DFT results

orthorhombic CsNaPdSe2 (space group Imm2); DFT (PBEsol); hole mass (harmonic mean over directions): 0.744 m_e
orthorhombic GePt3S4 (space group Pmm2); HSE06 hybrid DFT; volume: 18.8 Å³ per atom
rhombohedral BBe2F2KO3 (space group R32), relaxed from C2; r2SCAN meta-GGA; density: 2.448 g/cm³; mean distance to the nearest neighbour: 1.591 Å; lattice constant a: 4.431 Å; lattice constant c: 18.43 Å; shortest distance from Be to another atom: 1.523 Å [observed: density 2.41 g/cm³ (single crystal), a = 4.427, c = 18.744 Å]
orthorhombic AgCu2GaS4 (space group Pmn2_1); BLYP; density of states within about 0.4 eV of the Fermi level: 0.660 states/eV per atom
trigonal In6SnSr2 (space group P-3m1); DFT (PBEsol); energy of formation: -0.35 eV per atom
orthorhombic As4Co4Y3 (space group Immm); HSE06 hybrid DFT; energy of formation: -0.75 eV per atom
rhombohedral AgMg4Pd2Pt (space group R-3m); r2SCAN meta-GGA (remark: doubtful: two programs disagree under PBEsol); refractive index at 193 nm: 0.997
tetragonal In4ScTa2 (space group I4/mmm); PET-MAD-S 1.6 (machine-learned potential); bulk modulus: 107 GPa
rhombohedral Hg4SSe (space group R-3m), in the In4SeS lattice; r2SCAN meta-GGA (remark: doubtful: this method may have relaxed the cell to another structure than the given one); density of states within about 0.4 eV of the Fermi level: 0.309 states/eV per atom
tetragonal Ag3Pt2 (space group I4/mmm); HSEsol; calculated band gap: 0.00 eV
Ba8LaYS10 (space group P4); MACE-MPA-0 (machine-learned potential); elastic constant C44: 18.87 GPa; Poisson's ratio (Hill average): 0.250; longitudinal speed of sound in a polycrystal: 4.110 km/s; transverse speed of sound in a polycrystal: 2.373 km/s; elastic Debye temperature: 248.7 K
cubic Cs3NaNb4O12 (space group Im-3m); DFT (PBEsol); volume: 13.4 Å³ per atom
monoclinic CdHf4Mg3Ni6 (space group Pm); PET-OMat-S (machine-learned potential) (remark: without LO-TO splitting); top optical phonon: 307 cm⁻¹
rhombohedral AuFe (space group R-3m); HSE06 hybrid DFT; calculated band gap: 0.00 eV
rhombohedral As2AuK4Rb (space group R-3m); DFT (PBEsol); calculated band gap: 0.80 eV
PdAgZnGa (space group F-43m); DFT (PBEsol); lowest optical phonon at the zone centre (negative if imaginary): 111.2 cm⁻¹